{"compound": "GaAl3O6", "space_group": "Cm", "system": "+2% uniaxial strain along [100], other dimensions held", "method": "PET-MAD-S 1.6+D3(BJ) (machine-learned potential)", "E(ε) − E(0) [meV atom⁻¹]": 3.286, "axial stress under uniaxial loading (tensile positive) [GPa]": 5.378}
{"compound": "niobium phosphide", "space_group": "I41md, no. 109", "system": "-0.75% equibiaxial strain in (110)", "method": "PET-MAD-S 1.6 (machine-learned potential)", "E(ε) − E(0) [meV atom⁻¹]": 2.254, "avg. in-plane stress (+ = tension) [GPa]": -2.988}
{"compound": "CdZnSn2O6", "space_group": "R3, no. 146", "system": "-1.5% equibiaxial strain in (10-10)", "method": "LDA", "c [Å]": 14.00, "mass per unit volume [g/cc]": 7.292, "average distance from each atom to its closest neighbor [Å]": 2.033, "smallest first-neighbour distance of oxygen [Å]": 2.001, "longest O bond length in the first coordination shell [Å]": 2.280, "εzz (z normal to the (10-10) plane) [%]": 1.402}
{"compound": "In4SeS3", "space_group": "P-6m2, no. 187", "method": "revPBE+D3(BJ)", "remark": "doubtful: it includes the strain energy of another functional's geometry", "heat of formation [eV per atom]": -0.6}
{"compound": "PtCu3", "space_group": "Pm-3m", "method": "SevenNet-l3i5 (machine-learned potential)", "Voigt–Reuss–Hill shear modulus [GPa]": 60.15, "E_Hill [GPa]": 161.3, "elastic stiffness c11 [GPa]": 216.6, "elastic stiffness c12 [GPa]": 145.2, "elastic stiffness c44 [GPa]": 85.37, "Poisson's ratio (Hill)": 0.341}
{"compound": "InGaS2", "space_group": "P-6m2, no. 187", "system": "[1-100] axis strained uniaxially by -0.75%", "method": "PBE+D3(BJ)", "cell volume per atom [Å^3/atom]": 24}
{"compound": "GeSiO4", "space_group": "I-4, no. 82", "method": "r2SCAN", "conduction-band effective mass [m_0]": 0.54}
{"compound": "HfZr2GeO8", "space_group": "C222, no. 21", "method": "HSE06", "computed bandgap [eV]": 5.4}
{"compound": "TlO4Cl", "space_group": "F-43m, no. 216", "system": "+2.25% equibiaxial strain in (110)", "method": "PBE", "lowest Γ-point phonon frequency excluding acoustic modes (imaginary reported as negative) [1/cm]": -72.62, "average electronic part of the relative permittivity": 2.470, "long-wavelength index of refraction (isotropic average)": 1.571, "experiment": "unstrained TlO4Cl (Pnma): refractive index 1.6427 (at 589 nm, least principal value)"}
{"compound": "IrCu3Al8", "space_group": "C222, no. 21", "method": "r2SCAN", "cell length a [Å]": 4.861, "unit-cell edge length b [Å]": 8.464, "c [Å]": 8.605, "mass per unit volume [g/cc]": 5.616, "average distance from each atom to its closest neighbor [Å]": 2.521, "smallest first-neighbour distance of iridium [Å]": 2.431}
{"compound": "gamma-magnesium hydride", "method": "WC", "total energy with respect to the rutile-type structure [meV atom⁻¹]": -3.88}
{"compound": "CaAgO2", "space_group": "Cmme", "system": "-1.2% uniaxial strain along [001]", "method": "PBEsol", "cell length a [Å]": 6.853, "unit-cell edge length b [Å]": 9.059, "c [Å]": 3.353, "mass per unit volume [g/cc]": 5.742, "average distance from each atom to its closest neighbor [Å]": 2.191, "smallest first-neighbour distance of silver [Å]": 2.092}
{"compound": "TiSiC2", "space_group": "P63mc", "method": "PBE", "remark": "without LO-TO splitting", "highest phonon wavenumber at q = 0 (without LO–TO splitting) [1/cm]": 782}
{"compound": "Ag3Sb", "space_group": "Pmm2, no. 25", "system": "+1% equibiaxial strain in (100)", "method": "PBE", "density of states within about 0.2 eV of the Fermi energy [states/eV per atom]": 0.310, "avg. in-plane stress (+ = tension) [GPa]": 0.958}
{"compound": "Sr3CuVO6", "space_group": "R-3c, no. 167", "method": "PBE+U", "heat of formation [eV per atom]": -2.6}
{"compound": "ZnPbS2", "space_group": "Pmmn, no. 59", "method": "PET-MAD-S 1.6 (machine-learned potential)", "lowest Γ-point phonon frequency excluding acoustic modes (imaginary reported as negative) [1/cm]": -153.2}
{"compound": "PbVNSb", "space_group": "P3m1, no. 156", "method": "PBEsol", "cell volume per atom [Å^3/atom]": 20}
{"compound": "Cu5Co4Ni", "space_group": "P4/mmm, no. 123", "method": "PBEsol", "cell volume per atom [Å^3/atom]": 11}
{"compound": "nickel carbide", "space_group": "Pnma, no. 62", "system": "[001] axis strained uniaxially by +2.4%", "method": "PET-MAD-S 1.6 (machine-learned potential)", "E(ε) − E(0) [meV atom⁻¹]": 3.575, "axial stress under uniaxial loading (tensile positive) [GPa]": 5.247}
{"compound": "HfSTe", "system": "sheet, +2.4% biaxial strain in its plane", "method": "PBE", "lowest Γ-point phonon frequency excluding acoustic modes (imaginary reported as negative) [1/cm]": 86.37}
{"compound": "MgZnTe2", "space_group": "P-4m2, no. 115", "method": "PET-OMat-S (machine-learned potential)", "cell volume per atom [Å^3/atom]": 32}
{"compound": "PdSbI", "space_group": "Pca21", "system": "-4.5% biaxial strain in the (001) plane, other dimensions held", "method": "PBE+D3(BJ)", "average distance from each atom to its closest neighbor [Å]": 2.650, "smallest first-neighbour distance of iodine [Å]": 2.716, "longest I bond length in the first coordination shell [Å]": 3.066}
{"compound": "Pb2ZrRuO6", "space_group": "Fm-3m, no. 225", "system": "P = 8 GPa", "method": "MACE-MPA-0 (machine-learned potential)", "cell volume per atom [Å^3/atom]": 13}
{"compound": "LuOs2Si2", "space_group": "I4/mmm, no. 139", "system": "+3% equibiaxial strain in (100)", "method": "r2SCAN", "density of states within about 0.2 eV of the Fermi energy [states/eV per atom]": 0.580, "E(ε) − E(0) [meV atom⁻¹]": 27.35, "avg. in-plane stress (+ = tension) [GPa]": 8.443}
{"compound": "Mn6AuGaC2", "space_group": "P4/mmm, no. 123", "system": "(100) in-plane biaxial strain of +1%, no out-of-plane cell relaxation", "method": "optB88-vdW", "electronic DOS g(EF) [states/eV per atom]": 0.641, "spin polarization near EF [%]": -56.27, "largest local spin magnetic moment μ_spin [μ_B]": 3.015}
{"compound": "Sn3SiC4", "space_group": "P-43m, no. 215", "method": "PBE", "heat of formation [eV per atom]": 0.6}
{"compound": "YCo5", "space_group": "P6/mmm", "method": "PBEsol", "density of states within about 0.2 eV of the Fermi energy [states/eV per atom]": 1.583, "spin polarization near EF [%]": -76.00, "largest local spin magnetic moment μ_spin [μ_B]": 1.455, "experiment": "ordered moment 1.72 μB (CaCu5 type, for Co, 3g site, neutron diffraction)"}
{"compound": "KCdSb", "space_group": "P4/nmm, no. 129", "system": "-3% equibiaxial strain in (001)", "method": "r2SCAN", "remark": "doubtful: the k-mesh, or the interpolation on it, may be too coarse", "lowest Γ-point phonon frequency excluding acoustic modes (imaginary reported as negative) [1/cm]": 30.75}
{"compound": "Cu2Sc2S3Se", "space_group": "C2", "system": "at 1 GPa", "method": "PBEsol", "hole effective mass (harmonic mean over directions) [m_0]": 1.466}
{"compound": "TlAlSb2", "space_group": "P-4m2", "method": "PBEsol", "cell volume per atom [Å^3/atom]": 33}
{"compound": "HfOSe", "space_group": "F-43m, no. 216", "method": "PBE", "computed direct band gap [eV]": 0.974}
{"compound": "WMo2N3", "space_group": "C2/m", "method": "PET-MAD-S 1.6 (machine-learned potential)", "heat of formation [eV per atom]": -0.4}